First-principles data

We ran MEAM (force field) on trigonal Mn-Ni compound MnNi2 (P-3m1, trigonal) and found that its shear modulus (Hill average) is 69.52 GPa, its Young's modulus (Hill average) is 182.9 GPa, its elastic constant C11 is 284.8 GPa, its elastic constant C12 is 123.6 GPa, its elastic constant C13 is 101.9 GPa and its elastic constant C33 is 265.1 GPa.
When delafossite CuScO2 (R-3m, rhombohedral) is calculated with DFT-r2SCAN, the shear modulus (Hill average) is 49.34 GPa, the Young's modulus (Hill average) is 133.4 GPa, the elastic constant C11 is 224.4 GPa, the elastic constant C12 is 72.45 GPa and the elastic constant C13 is 105.8 GPa.
When monoclinic HfNbO4 (hafnium niobium oxide) (P21, monoclinic) is calculated with PET-OMat-S (machine-learned potential), the shear modulus (Hill average) is 87.03 GPa, the Young's modulus (Hill average) is 228.5 GPa, the Poisson's ratio (Hill average) is 0.313, the longitudinal speed of sound in a polycrystal is 6.299 km/s, the transverse speed of sound in a polycrystal is 3.286 km/s and the elastic Debye temperature is 484.7 K.
We ran PET-OMat-S (machine-learned potential) on TlAlTi2S6 (Pmm2) (remark: doubtful: it relaxed to a cell whose proportions differ from the given one's by over 8%) and found that its shear modulus (Hill average) is 9.77 GPa and its Young's modulus (Hill average) is 24.76 GPa.